Zn/Nb-substituted BaZrO<sub>3</sub> in the perovskite structure (1 Zr-site Zn and 2 Zr-site Nb per 8 f.u.) (lowest-energy ordering found, stress-free, P4/m symmetry, pseudocubic a ≤ b ≤ c, single-domain clamped crystal at 0 K) was studied in PBEsol (remark: not checked against measurements), where its differential permittivity along c averaged over fields from −1 to +1 MV/cm equals 77.7, its P<sub>c</sub>(E<sub>c</sub> = 1 MV/cm) − P<sub>c</sub>(0) for a field along c equals 6.79 μC cm⁻² and its stored energy density at 1 MV/cm along the c axis equals 3.21 J/cm³.

Within PBEsol, an anatase TiO<sub>2</sub> supercell of 16 formula units with 1 Lu and 1 Ta substituting for Ti (most stable arrangement found, zero stress, space-group symmetry Pm, ideal anatase cell axes ordered a ≤ b, clamped single domain, 0 K) (remark: the same calculation in r2SCAN+rVV10 missed its lab check; the cell is polar, so this may be a frozen ferroelectric's response) is found to have a b-axis large-signal dielectric constant κ for a ±1 MV/cm field swing of 78.1, an electric-field-induced polarisation in the b direction under 1 MV/cm of 6.83 μC cm⁻² and an ESD at 1 MV/cm along b of 3.09 J/cm³.

Within LDA, perovskite LaLuO3 ((111) film at 0% biaxial strain, space group Pnma, pseudocubic axes a ≤ b ≤ c, single domain at 0 K and fixed strain) (remark: not checked against measurements) is found to have an out-of-plane dielectric constant between fields of ±1 MV/cm of 30.7, a P(1 MV/cm) − P(0) along the film normal of 2.63 μC cm⁻² and a stored energy density U (E = 1 MV/cm, out of plane) of 1.32 J/cm³.

perovskite (BaZrO<sub>3</sub>)_8 containing 1 Zr-site Al and 1 O-site F (lowest-energy configuration found, zero stress, space group P4, pseudocubic axes a ≤ b ≤ c, single-domain response at 0 K and constant strain) was studied in LDA (remark: not checked against measurements; its symmetry isn't settled), where its differential permittivity along c averaged over fields from −1 to +1 MV/cm equals 44.1, its field-induced polarisation along c at 1 MV/cm, stiffer sense equals 3.79 μC cm⁻², its electrostatic energy density stored under a c-axis field of 1 MV/cm in the stiffer sense equals 1.88 J/cm³, its change in c-axis polarization on applying 1 MV/cm along c with the softer polarity equals 3.84 μC cm⁻² and its stored energy density W at E = 1 MV/cm (E ∥ c, softer sense) equals 1.92 J/cm³.

perovskite-type KNbO<sub>3</sub> (single-domain (110) thin film, +2% in-plane biaxial strain, P1 structure, pseudocubic notation with a ≤ b, 0 K, strain held fixed) was studied in PBEsol (remark: the same calculation in r2SCAN+rVV10 missed its lab check; functionals give different space groups; the cell is polar, so this may be a frozen ferroelectric's response; one mode may be slightly unstable), where its out-of-plane dielectric constant between fields of ±1 MV/cm equals 46.7, its out-of-plane induced polarization at 1 MV/cm (stiffer sense) equals 3.84 μC cm⁻² and its electrostatic energy density stored at 1 MV/cm in the dielectrically stiffer direction along the film normal equals 1.90 J/cm³.

Within r²SCAN+rVV10 with PBEsol's Born charges and ε∞, perovskite (BaTiO<sub>3</sub>)_8 containing 4 Ba-site Sr and 4 Ti-site Hf (single SQS realization, relaxed to zero stress then held at constant strain, P1 symmetry, a ≤ b ≤ c in the pseudocubic frame, monodomain state at 0 K) (remark: this method missed its lab check; the cell is polar, so this may be a frozen ferroelectric's response) is found to have a b-axis large-signal dielectric constant κ for a ±1 MV/cm field swing of 55.3, a change in b-axis polarization from 0 to 1 MV/cm, for the stiffer sign of the field of 4.67 μC cm⁻², a stored energy density U under an electric field of 1 MV/cm in the less polarizable sense along b of 2.30 J/cm³, an induced dipole moment per unit volume at 1 MV/cm along the dielectrically softer sense of b of 4.94 μC cm⁻² and an ESD at 1 MV/cm along b (softer bias polarity) of 2.47 J/cm³.

the 8-formula-unit perovskite BaTiO<sub>3</sub> cell containing 1 W in place of Ti and 1 vacant Ba site (lowest-energy ordering found, stress-free, R3m symmetry, pseudocubic a ≤ b ≤ c, single-domain clamped crystal at 0 K) was studied in PBEsol (remark: the same calculation in r2SCAN+rVV10 missed its lab check; seems to include a switch that may be irreversible; the cell is polar, so this may be a frozen ferroelectric's response), where its differential permittivity along c averaged over fields from −1 to +1 MV/cm equals 130, its field-induced polarisation along c at 1 MV/cm, stiffer sense equals 5.90 μC cm⁻², its electrostatic energy density stored under a c-axis field of 1 MV/cm in the stiffer sense equals 2.55 J/cm³, its change in c-axis polarization on applying 1 MV/cm along c with the softer polarity equals 17.02 μC cm⁻² and its stored energy density W at E = 1 MV/cm (E ∥ c, softer sense) equals 7.92 J/cm³.

Within r²SCAN+rVV10 with PBEsol's Born charges and ε∞, rock-salt SrO with 2 Mg for Sr in 16 formula units (one quasi-random cell, stress-free, space group Cm, pseudocubic axes a ≤ b ≤ c, single domain at 0 K and fixed strain) (remark: not checked against measurements) is found to have a large-signal permittivity along a over ±1 MV/cm of 36.4, a field-induced polarization along a at 1 MV/cm (stiffer sense) of 3.09 μC cm⁻², a stored energy density at 1 MV/cm along a (stiffer field polarity) of 1.51 J/cm³, a field-induced polarization along a at 1 MV/cm (softer sense) of 3.18 μC cm⁻² and an energy storage density at 1 MV/cm along the a axis, in the softer sense of 1.60 J/cm³.